Calculated properties

| Compound | Space group | Theory | Result |
|---|---|---|---|
| Ag₂GaSbSe₄ | #82 | r²SCAN+rVV10 | energy separation ΔE to the next valence band 0.74 eV |
| NiV2O6 | P-1 | HSE06 | calculated smallest direct gap 3.30 eV |
| MnWO4 | P2/c | r²SCAN+U | density of states effective mass for electrons 4.9 m_e; conduction-band effective DOS at 300 K 2.7e+20 cm^-3; gap to the next-higher conduction band in the same spin channel 0.03 eV; hole effective mass mp* 5.1 m_e; density-of-states mass md* for holes 8.7 m_e; Nv at 300 K 6.5e+20 cm^-3 |
| K2MnTe2 | Ibam | r²SCAN+rVV10 | B0 21 GPa |
| K₆H₂ClF₃ | #12 | r2SCAN | F 2p orbital occupancy per atom 5.8; VBM-referenced center of mass of the occupied F 2p partial DOS -3.23 eV |
| YAgS₂ | #166 | r²SCAN+rVV10 shifted to the HSE06 gap | ordinary refractive index at 589 nm 2.33; refractive index nc at 589 nm 2.50 |
| MgTiPt2Sb2 | I-42d | r2SCAN | shortest Ti–Pt distance 2.63 angstrom; shortest Pt–Sb distance 2.68 angstrom; shortest Mg–Pt distance 2.78 angstrom |
| SrLaPd2 | Amm2 | r2SCAN | bulk resistivity times mean free path along the axis where the product is largest 21.9 ×10⁻¹⁶ Ω m² |
| rhombohedral FeF₃ | #167 | r²SCAN+U | electric field gradient Vzz at Fe -0.31 ×10²¹ V/m²; Fe quadrupolar asymmetry parameter ηQ 0.00; electric field gradient Vzz at F 11.6 ×10²¹ V/m²; F quadrupolar asymmetry parameter ηQ 0.16 |
| Mg₃Au₄Ga₂ | #12 | r2SCAN | V/N 18 A^3/atom |
| BaPdAl | #129 | r²SCAN+rVV10 | Drude plasma energy ħΩ_p 4.23 eV; root-mean-square Fermi velocity 5.54 ×10⁵ m/s; interconnect figure of merit ρλ 15.8 ×10⁻¹⁶ Ω m²; plasma frequency along the direction where it is lowest 1.75 eV; largest principal value of ωp 5.04 eV; resistivity–mean free path product along the best axis 11.3 ×10⁻¹⁶ Ω m² |
| CaMg(TeO₃)₂ | #15 | r2SCAN | 46 component of the elastic stiffness tensor in Voigt notation -5.1 GPa |